Computed values

HSE06 run on CsLiNiF6 (P312, No. 149) finished: lowest optical phonon frequency at Γ (imaginary shown as negative) = 48.08 cm^-1
rVV10 run on Ge2As2Te5 (P-3m1, No. 164), -2.4% biaxial strain in the (10-10) plane, other dimensions held finished: lowest optical phonon frequency at Γ (imaginary shown as negative) = -77.11 cm^-1
HLE17 run on Ca3SeC3 (P-6m2, No. 187) finished: computed band gap = 1.62 eV
AK13 run on SnGe4O9 (C2, No. 5) finished: harmonic mean of the directional hole effective masses = 3.780 m_0